Simulation summary

Crystal & Space group & Case & Theory & Valence band maximum below the vacuum level [eV] & measured \\
\hline
AlSc₃O₆ & Ia3̄ & (1 1 1) face & r²SCAN & 6.37 & - \\
Sb₂Te₃ & P3̄c1 & (0001) face & r²SCAN+D4 & 4.97 & - \\
MgCdPN3 & Pna21 & (010) surface & r²SCAN & 3.89 & - \\
SnAgF₅ & C2/c & (1 0 0) face & r²SCAN & 7.89 & - \\
Cd₂Sr₄As₂Se₃ & P6₃/mmc & (0001) face & r²SCAN+rVV10 & 4.41 & - \\
KCN & Pmmn & (010) surface & r²SCAN & 6.54 & - \\
AcWO4Cl & P21/c & (100) surface & r²SCAN & 8.52 & - \\
WCsS₃ & Immm & (1 0 1) face & r²SCAN+rVV10 & 5.02 & - \\
Ga2SiTe & I-42d & (110) surface & r²SCAN+rVV10 & 4.97 & - \\
AlLiCs₂AsP & Pbam & (0 1 0) face & r²SCAN+rVV10 & 1.36 & - \\
MnMgLa₂O₆ & P2₁/c & (1 1 2̄) face & r²SCAN+U & 6.22 & - \\
InScSe₂ & R3̄m & (0001) face & r²SCAN+rVV10 & 4.33 & - \\
Bi₄O₇ & P1̄ & (1 1 0) face & r²SCAN & 5.18 & - \\
Os₄GeSi₅ & P2₁2₁2 & (1 0 2) face & r²SCAN & 4.75 & - \\
CuScW2O8 & C2/c & (010) surface & r²SCAN & 4.97 & - \\
Ca₂SrN₂ & Pbcn & (0 0 1) face & r²SCAN+U & 2.01 & - \\
BaSe₂ & Pa3̄ & (1 0 0) face & r²SCAN+rVV10 & 4.71 & - \\
Zn₂BiLi₃O₆ & Fddd & (0 1 1) face & r²SCAN+rVV10 & 6.44 & - \\
GaYCaGeO₆ & Pc & (0 1 0) face & r²SCAN+rVV10 & 6.67 & - \\
BePtBr6 & Cm & (010) surface & r²SCAN & 6.94 & - \\
Cd₂HgTe₃ & Cc & (0 1 0) face & r²SCAN+rVV10 & 5.41 & - \\
SnS2 & P-3c1 & (0001) surface & r²SCAN+rVV10 & 7.14 & SnS2 (P-3m1): ionisation energy 6.54 eV \\
Zn₅I₂O₁₂ & R3̄ & (0001) face & r²SCAN & 7.28 & - \\
In₄LaBa₄KO₁₂ & Cmmm & (0 1 0) face & r²SCAN & 4.20 & - \\